formula; space group; method; remark; result
La2NiScS5; Cmc21; DFT (r2SCAN); -; bulk modulus B_0 82 GPa
Y3Zn4Ga2; C2/m; DFT (r2SCAN); metallic, and in good metals electrons carry most of the heat; "B/G ratio 1.43; longitudinal wave speed c_L 4.96 km/s; shear wave velocity 2.98 km/s; average elastic wave velocity v_m 3.30 km/s; Debye temperature T_D 362 K; minimum lattice thermal conductivity 0.82 W/(m K)"
ScMn2Al10; Cmcm; DFT (r2SCAN); -; "largest spin magnetic moment in an atom-centered sphere 2.29 μ_B; energy of the most stable non-altermagnetic spin configuration with respect to the most stable altermagnetic one -65 meV per magnetic atom"
Tl2AgPdF6; I4/m; DFT (r2SCAN); -; "Tl 6s PDOS at E_F (states/eV/Tl atom) 0.00; Tl 6p PDOS at E_F (states/eV/Tl atom) 0.003; Ag 4d PDOS at E_F (states/eV/Ag atom) 0.23; Pd 4d PDOS at E_F (states/eV/Pd atom) 0.54; F 2p PDOS at E_F (states/eV/F atom) 0.085"
ScCuGa2; Pnma; DFT (r2SCAN); -; "Cu–Ga nearest-neighbor distance 2.46 angstrom; Sc–Ga nearest-neighbor distance 2.84 angstrom"
Pt6Cu5Al; Cmmm; DFT (r2SCAN); -; "Bader partial charge averaged over Pt sites -0.69 e; Bader partial charge averaged over Cu sites 0.38 e; Bader partial charge averaged over Al sites 2.21 e"
BaBe2(AsO4)2; P-3m1; DFT (r2SCAN); -; "conduction-band effective mass parallel to the ab plane 0.52 m0; m_e*[001] 0.60 m0"
Cs3NpBr6; P21/c; r2SCAN+rVV10; -; net spin moment 0.40 μB per atom
YFeGe2O7; C2/m; r2SCAN+U; -; second-order elastic constant C46 -28.6 GPa
BaAs2Te4; Fdd2; r2SCAN+rVV10; -; "principal component of the electric field gradient at the barium site -5.90 ×10²¹ V/m²; asymmetry parameter of the electric field gradient at Ba 0.62; modulus of the barium nuclear quadrupole coupling e²Qq/h 33.7 MHz; highest nuclear quadrupole resonance frequency of barium 17.9 MHz; principal component of the electric field gradient at the arsenic site -14.1 ×10²¹ V/m²; asymmetry parameter of the electric field gradient at As 0.16"
Zn3In2O6; P1; DFT (r2SCAN); -; "second-order elastic constant C24 0.4 GPa; second-order elastic constant C25 -4.3 GPa; second-order elastic constant C26 0.4 GPa; second-order elastic constant C34 1.0 GPa; second-order elastic constant C35 -2.2 GPa; second-order elastic constant C36 -1.2 GPa"
Nb14PdPt; Cmmm; DFT (r2SCAN); -; "niobium 4d occupation number per atom 4.2; Nb 4d-band center vs. E_F (occupied states) -1.84 eV; palladium 4d occupation number per atom 9.1; Pd 4d-band center vs. E_F (occupied states) -3.99 eV; platinum 5d occupation number per atom 8.7; Pt 5d-band center vs. E_F (occupied states) -4.35 eV"
CuAg14Au; Amm2; DFT (r2SCAN); -; "Bader partial charge averaged over Cu sites 0.17 e; Bader partial charge averaged over Ag sites 0.02 e; Bader partial charge averaged over Au sites -0.40 e"
K4Mn3F10; I4/mmm; r2SCAN+U; -; "electron density-of-states effective mass 0.54 m0; conduction-band effective DOS at room temperature 1e+19 cm^-3; energy separation to the next conduction band of the same spin 0.54 eV; hole mass 35 m0; hole density-of-states effective mass 16 m0; valence band effective density of states N_v at room temperature 1.6e+21 cm^-3"
VFeNiGa; I-4m2; DFT (r2SCAN); -; "interband imaginary permittivity ε″ at 3 eV 17; interband imaginary permittivity ε″ at 5 eV 7.6"
Ba2Eu2Bi2O; I4/mmm; r2SCAN+rVV10; -; formation energy per atom -1.79 eV atom⁻¹
V11CrB8; P2/m; DFT (r2SCAN); -; interband ε_2 averaged over 800–2500 nm 45
Zr3PdSb7; Pnma; DFT (r2SCAN); -; average volume per atom 23.5 Å³/atom
Ag5Au6Ge; Immm; DFT (r2SCAN); -; "silver 4d occupation number per atom 9.9; Ag 4d-band center vs. E_F (occupied states) -4.65 eV; gold 5d occupation number per atom 9.8; Au 5d-band center vs. E_F (occupied states) -4.40 eV; germanium 4s occupation number per atom 1.8; Ge 4s-band center vs. E_F (occupied states) -8.17 eV"
ZrTiC2; R-3m; DFT (r2SCAN); -; "Zr 4d PDOS at E_F (states/eV/Zr atom) 0.087; Ti 3d PDOS at E_F (states/eV/Ti atom) 0.11; C 2p PDOS at E_F (states/eV/C atom) 0.15"
YHTe; P-6m2; DFT (r2SCAN); -; "Y–H nearest-neighbor distance 2.31 angstrom; Y–Te nearest-neighbor distance 3.14 angstrom"
NaLi2NpBr8; P-1; r2SCAN+rVV10; -; energy separation to the next valence band of the same spin 0.00 eV
TlAl(BO3)2; R-3; DFT (r2SCAN); -; energy offset between the first and second valence bands 0.14 eV
C12H19NO3; P1; r2SCAN+rVV10; -; "nitrogen 2p occupation number per atom 3.5; mean energy of the filled nitrogen 2p states measured from the valence band edge -6.47 eV"